We ran r²SCAN on K3NaSi4 in P21/c and found that its m_e* is 0.82 m_e.
When Sc3Ir4P4 in Immm is calculated with r²SCAN, the first-neighbor distance r(Ir–P) is 2.28 Å and the first-neighbor distance r(Sc–P) is 2.78 Å.
We ran r2SCAN+rVV10 on Na2TlCl5 in Cmcm and found that its average Na Bader charge is 0.89 e, its average Tl Bader charge is 1.40 e and its average Cl Bader charge is -0.63 e.
When Bi2FeAlO6 in R3 is calculated with r2SCAN+U shifted to the HSE06 gap, the refractive index n (λ → ∞) is 2.34, the ε_∞ is 5.50, the refractive index at a wavelength of 589 nm is 2.44, the long-wavelength birefringence is 0.066, the optical anisotropy Δn (589 nm) is 0.085 and the V_d is 18.